oxygen vacancy near the Al2O3/Al0.25Ga0.75N(0001) interface (1.7 Å into the amorphous Al2O3 from interface 2, the N face, (000-1), of Al0.25Ga0.75N against Al2O3, at a site bonded to 3 Al) was studied in r2SCAN meta-GGA (remark: one site in one model; a metastable level in HSE06; a lower structure may be missing; the same calculation in HSE06 missed its lab check), where its Fermi level position above the Al0.25Ga0.75N VBM where the stable charge state changes between +2 and +1 equals 2.35 eV.